DFT results

CaBC5 [Amm2, #38]
functional: DFT-PBEsol
formation enthalpy: -0.20 eV atom⁻¹

Sc2Pt6Zn11 [R-3m, #166]
functional: DFT-r2SCAN
formation enthalpy: -0.55 eV atom⁻¹